Computed values

Within r²SCAN+rVV10, the reaction [C11H19O2]* + HfCp(NMe2)3 → NMe2* + [C11H19O2]Hf(C5H5)(NMe2)2 (HfCp(NMe2)3 = (cyclopentadienyl)tris(dimethylamido)hafnium) at a full inhibitor layer of 2,2,6,6-tetramethyl-3,5-heptanedione (enol) (bound by Hthd + OH* → C11H19O2* + H2O; 1.4 per nm²) on a-SiO$_{2}$ with an OH site density of 4.1 sites/nm² (1.45 nm² surface unit cell) (remark: not checked against measurements; from a constrained structure, not a true saddle; one patch of a glass that a learned potential made; the reference layer relaxed to a lower form; the slab has a lower form) is found to have a transition-state energy (relative to the separated reactants) of 3.33 eV and an activation barrier (from the adsorbed state) of 4.22 eV.